First-principles data

Si(100)-(2×1), with one NH2 and one H on each dimer, and every NH2 on the same side of the row, band of the C-H stretch of CH2 bonded to C and N (the higher in wavenumber of 2 such; 3 modes per cell) at the reacting site after the step N-H* + Hf(NEtMe)4 → N-Hf(NEtMe)3* + HNEtMe, 1.2 nm² cell by r2SCAN+rVV10 (remark: the product may have lower forms) → lowest harmonic frequency in the band 2983 cm^-1, ω$_{harm}$ (highest mode of the band) 3014 cm^-1, harmonic frequency (E ⊥ surface) 3004 cm^-1, IR frequency in the harmonic approximation, with the E-field along the surface 2998 cm^-1
hydroxylated (001) surface of monoclinic HfO$_2$ with 7.6 bridging OH groups per nm², band of the antisymmetric Hf-O stretch of OH bonded to two Hf (mixed with the antisymmetric Hf-O stretch of O bonded to two Hf and Mo; 2 modes per cell) at the reacting site before the step O-H* + O-MoO2Cl* → (O)2MoO2* + HCl (earlier: MoO2Cl2 binds at O-H and loses Cl as HCl), 1.1 nm² cell by r2SCAN+rVV10 (remark: such values missed their lab check in r2SCAN+rVV10; less sure, as it couples to atoms that were held) → lowest harmonic frequency in the band 534 cm^-1, ω$_{harm}$ (highest mode of the band) 569 cm^-1
low-cristobalite SiO$_2$(101) (single-silanol coverage: 4.9 nm⁻²), band of the Si-O stretch of OH bonded to Si (mixed with the bend of OH bonded to Si; motion of the slab's own bonds; 6 modes per cell) at the reacting site before the step O-H* + SiMe2(NMe2)2 → O-SiMe2(NMe2)* + HNMe2, 1.6 nm² cell by r2SCAN+rVV10 (remark: such values missed their lab check in r2SCAN+rVV10) → lowest harmonic frequency in the band 890 cm^-1, ω$_{harm}$ (highest mode of the band) 957 cm^-1, harmonic frequency (E ⊥ surface) 924 cm^-1, IR frequency in the harmonic approximation, with the E-field along the surface 911 cm^-1
bare InP(110), band of the symmetric C-H stretch of CH3 bonded to Si (3 modes per cell) at the reacting site after the step SiMe3(NMe2) → SiMe3* + NMe2*, 1.5 nm² cell by r2SCAN+rVV10 (remark: the product may have lower forms) → lowest harmonic frequency in the band 2976 cm^-1, ω$_{harm}$ (highest mode of the band) 3007 cm^-1
adsorbate-free Rh(111), band of the symmetric Rh-O stretch of O bonded to three Rh (2 modes per cell) at the reacting site after the step O2 → O* + O* (O2 dissociates at its O-O bond), 1.0 nm² cell by r2SCAN+rVV10 (remark: such values missed their lab check in r2SCAN+rVV10; the product may have lower forms) → lowest harmonic frequency in the band 532 cm^-1, ω$_{harm}$ (highest mode of the band) 545 cm^-1
adsorbate-free Ir(111), band of the skeletal bend at CH bonded to two C and Ru (mixed with the bend of CH bonded to two C and Ir; skeletal bend at Ru bonded to five C and three Ir; the higher in wavenumber of 2 such; 2 modes per cell) at the reacting site after the step RuCp2 → Ru(C5H5)* + C5H5*, 1.0 nm² cell by r2SCAN+rVV10 (remark: such values missed their lab check in r2SCAN+rVV10; the product may have lower forms) → lowest harmonic frequency in the band 824 cm^-1, ω$_{harm}$ (highest mode of the band) 829 cm^-1
(OH + H)/AlN(10-10) at full coverage (one OH atop each surface Al, one H atop each surface N), band of the bend of NH bonded to three Al (mixed with the bend of OH bonded to Al and Mo; the 2nd highest in wavenumber of 3 such; 2 modes per cell) at the reacting site after the step O-H* + MoO2Cl2 → O-MoO2Cl* + HCl, 0.9 nm² cell by r2SCAN+rVV10 (remark: the product may have lower forms) → lowest harmonic frequency in the band 945 cm^-1, ω$_{harm}$ (highest mode of the band) 955 cm^-1
W(110) with O occupying threefold hollows at half-monolayer coverage, (2×1), band of the umbrella of CH3 bonded to Si (3 modes per cell) at the reacting site after the step SiMe3(NMe2) → SiMe3* + NMe2*, 1.1 nm² cell by r2SCAN+rVV10 (remark: such values missed their lab check in r2SCAN+rVV10; the product may have lower forms) → lowest harmonic frequency in the band 1261 cm^-1, ω$_{harm}$ (highest mode of the band) 1272 cm^-1